Within PET-OMat-S (machine-learned potential), a (001)-oriented surface of V3CrMn [Cmcm] (8.1 Å thick film) is found to have an E_surf of 2.9 J m⁻².
Within rev-vdW-DF2, the (11-20) surface of Pd3AuSn6 [R-3m] (6.6 Å film) (remark: doubtful: it includes the strain energy of another functional's geometry) is found to have an E_surf of 0.8 J m⁻².